* a bilayer of α-In2Se3 (fourfold side down) on α-In2Se3 (fourfold side up) in AcBbA BcCaB stacking, under a vertical pressure of 1 GPa, sites lettered from the bottom, anions in capitals: DFT-LDA (remark: not checked against measurements; a layer's own planes slip at some shifts, so it may keep its form only by symmetry) interlayer distance between facing atomic planes 2.735 Å, potential step (top vacuum minus bottom vacuum) -18.0 mV, interlayer shear frequency ω$_S$ in the rigid-layer model 16.3 cm⁻¹, rigid-layer LBM frequency 28.4 cm⁻¹, average electrostatic potential at the top-layer atoms relative to the bottom-layer atoms -19.6 mV
* bilayer of MoSSe (Se-Mo-S from the bottom) on MoSSe (S-Mo-Se from the bottom) in AbA BaB stacking, anion positions in capital letters, lowest atomic plane first: DFT-LDA (remark: not checked against measurements) interlayer distance between facing atomic planes 3.072 Å, interlayer shear frequency ω$_S$ in the rigid-layer model 23.5 cm⁻¹, rigid-layer LBM frequency 34.9 cm⁻¹